First-principles data

Sr2CuInO3S (P4/nmm), biaxially strained by +1.6% in the (001) plane
functional: vdW-DF3-opt1
strain energy Es: 4.004 meV atom⁻¹
direction-averaged in-plane stress σip (positive for tension): 2.721 GPa

Ba2N2H (C2/c), biaxially strained by +1% in the (001) plane
functional: SevenNet-0 (machine-learned potential)
strain energy Es: 0.580 meV atom⁻¹
direction-averaged in-plane stress σip (positive for tension): 0.390 GPa

stannous sulfide (Pnma), +1.2% [001] uniaxial strain
functional: DFT-r2SCAN
remark: doubtful: it relaxed to a cell whose proportions differ from the given one's by over 8%
strain energy Es: 0.156 meV atom⁻¹
uniaxial stress (+ tensile, − compressive): 0.177 GPa

PtSe (R3m), biaxially strained by +1% in the (0001) plane
functional: PET-OMAD-S (machine-learned potential)
strain energy Es: 1.537 meV atom⁻¹
direction-averaged in-plane stress σip (positive for tension): 1.290 GPa

zinc blende beryllium selenide (F-43m), biaxially strained by -1.5% in the (001) plane
functional: DFT (LDA)
strain energy Es: 3.725 meV atom⁻¹
direction-averaged in-plane stress σip (positive for tension): -2.348 GPa

K2NaLiSSe (Pmm2), -0.5% biaxial strain in the (100) plane
functional: PET-MAD-S 1.6+D3(BJ) (machine-learned potential)
strain energy Es: 0.227 meV atom⁻¹
direction-averaged in-plane stress σip (positive for tension): -0.300 GPa

Zn3SSeTe (Cm), +2.25% shear, axes [001] and [010]
functional: DFT-PBEsol
strain energy Es: 1.409 meV atom⁻¹
tangential stress: 0.875 GPa

Al6PAs5 (C222), -0.75% biaxial strain in the (001) plane
functional: DFT-PBEsol
strain energy Es: 0.915 meV atom⁻¹
direction-averaged in-plane stress σip (positive for tension): -0.846 GPa

NaCl-type cadmium(II) sulfide, +4.5% [001] uniaxial strain
functional: DFT-PBEsol
strain energy Es: 11.71 meV atom⁻¹
uniaxial stress (+ tensile, − compressive): 3.956 GPa

ScGaAlN3 (P3m1), biaxially strained by +1.5% in the (0001) plane
functional: PET-MAD-S 1.6 (machine-learned potential)
strain energy Es: 7.833 meV atom⁻¹
direction-averaged in-plane stress σip (positive for tension): 8.471 GPa

ordered NbOI0.5Br1.5 (P1), +2% [010] uniaxial strain
functional: optB88-vdW
strain energy Es: 2.757 meV atom⁻¹
uniaxial stress (+ tensile, − compressive): 1.814 GPa

MgO (Fm-3m), +2.25% uniaxial strain along [111], other dimensions held
functional: PET-OMat-S (machine-learned potential)
strain energy Es: 5.116 meV atom⁻¹
uniaxial stress (+ tensile, − compressive): 7.448 GPa

HfMoSi2C4 (P3m1), biaxially strained by -1% in the (0001) plane
functional: DFT-HSE06
strain energy Es: 3.375 meV atom⁻¹
direction-averaged in-plane stress σip (positive for tension): -4.437 GPa

Na2ThP2 (P-3m1), +4.5% [0001] uniaxial strain
functional: LDA+SOC
strain energy Es: 6.863 meV atom⁻¹
uniaxial stress (+ tensile, − compressive): 2.055 GPa

Mg2Hg2Se3Te (P3m1), +2% biaxial strain in the (0001) plane
functional: r2SCAN+D4
strain energy Es: 5.581 meV atom⁻¹
direction-averaged in-plane stress σip (positive for tension): 1.537 GPa

indium mononitride (F-43m), biaxially strained by -0.8% in the (001) plane
functional: GFN1-xTB (tight binding)
strain energy Es: 0.739 meV atom⁻¹
direction-averaged in-plane stress σip (positive for tension): -0.847 GPa

ordered MgS0.6Se0.4 (Cm), (001)-plane biaxial strain: +2.4%, cell clamped out of plane
functional: PET-OMAD-S (machine-learned potential)
strain energy Es: 9.268 meV atom⁻¹
direction-averaged in-plane stress σip (positive for tension): 2.485 GPa

β-mercury(II) sulfide, +0.5% [001] uniaxial strain
functional: Stillinger-Weber (force field)
strain energy Es: 0.098 meV atom⁻¹
uniaxial stress (+ tensile, − compressive): 0.251 GPa

ordered CdS0.25Se0.5Te0.25 (R3m), (10-10)-plane biaxial strain: +2%, cell clamped out of plane
functional: DFT-PBEsol
strain energy Es: 7.725 meV atom⁻¹
direction-averaged in-plane stress σip (positive for tension): 2.066 GPa

CaZn3SeTe3 (R3m), +1.6% biaxial strain in the (0001) plane, other dimensions held
functional: DFT (LDA)
strain energy Es: 5.001 meV atom⁻¹
direction-averaged in-plane stress σip (positive for tension): 1.674 GPa

ZnBiI (Cmcm), -0.8% uniaxial strain along [001]
functional: r2SCAN+D3(BJ)-ATM
strain energy Es: 0.285 meV atom⁻¹
uniaxial stress (+ tensile, − compressive): -0.323 GPa

Lu3ScB8 (P6/mmm), -1% biaxial strain in the (11-20) plane
functional: MACE-MPA-0 (machine-learned potential)
strain energy Es: 3.342 meV atom⁻¹
direction-averaged in-plane stress σip (positive for tension): -5.082 GPa

K2CdSnS4 (C2), +0.8% [010] uniaxial strain
functional: SevenNet-l3i5 (machine-learned potential)
strain energy Es: 0.058 meV atom⁻¹
uniaxial stress (+ tensile, − compressive): 0.078 GPa

In3AsS3 (Cm), +4.5% [001] uniaxial strain
functional: r2SCAN+D4
strain energy Es: 8.429 meV atom⁻¹
uniaxial stress (+ tensile, − compressive): 2.181 GPa